DFT results

[DFT (r2SCAN)] Ag7Hf6F31 (R-3): hole mass (in the ab plane) = 42 m_e
[r2SCAN+U] FMgMn₅O₉ (P1, No. 1): hole mass (at 17° from the normal to the ab plane) = 8.1 m_e, hole mass (at 8° from a) = 20 m_e
[DFT (r2SCAN)] CeGe₂HfO₈ (I4̄m2, No. 119): hole mass (in the ab plane) = 1.2 m_e, hole mass (along c) = 15 m_e
[DFT (r2SCAN)] C₂CuRb (P4₂/mmc, No. 131): hole mass (in the ab plane) = 0.89 m_e
[r2SCAN+U] Cd₂MnNbO₆ (C2/m, No. 12): hole mass (normal to the bc plane) = 0.48 m_e, hole mass (along c) = 4.2 m_e, hole mass (along b) = 4.7 m_e
[r2SCAN+rVV10] AtCl₂Cs₃ (P3̄m1, No. 164): hole mass (in the ab plane) = 2.6 m_e
[DFT (r2SCAN)] Dy5(BO3)2F9 (C2/c): hole mass (along c) = 2.4 m_e, hole mass (along b) = 22 m_e
[r2SCAN+rVV10] Cl₆GaRbZr (P3̄1c, No. 163): hole mass (in the ab plane) = 10 m_e
[r2SCAN+rVV10] InNa₃S₃ (C2/c, No. 15): hole mass (normal to the bc plane) = 1.4 m_e, hole mass (along c) = 3.5 m_e, hole mass (along b) = 5.1 m_e
[r2SCAN+rVV10] C₁₀H₁₅NO₃ (P2₁, No. 4): hole mass (at 15° from c) = 7.4 m_e, hole mass (along b) = 10 m_e, hole mass (at 15° from the normal to the bc plane) = 16 m_e
[r2SCAN+U] Ba2Fe6O11 (Pnnm): hole mass (along a) = 19 m_e
[r2SCAN+rVV10] As₄Ba₅ (Cmce, No. 64): hole mass (along c) = 0.42 m_e, hole mass (along b) = 0.77 m_e, hole mass (along a) = 4.0 m_e
[r2SCAN+rVV10] P₂S₅ (C2/c, No. 15): hole mass (at 10° from the normal to the bc plane) = 1.1 m_e, hole mass (along b) = 2.2 m_e, hole mass (at 10° from c) = 4.7 m_e
[DFT (r2SCAN)] AsCa₂MgP (Cmc2₁, No. 36): hole mass (along a) = 1.1 m_e, hole mass (along b) = 1.4 m_e, hole mass (along c) = 1.5 m_e
[DFT (r2SCAN)] CsLiWO4 (Cc): hole mass (at 9° from c) = 5.8 m_e, hole mass (at 9° from the normal to the bc plane) = 7.2 m_e, hole mass (along b) = 7.3 m_e
[DFT (r2SCAN)] K₃NpRh₃S₈ (R3̄m, No. 166): hole mass (in the ab plane) = 7.0 m_e, hole mass (along c) = 21 m_e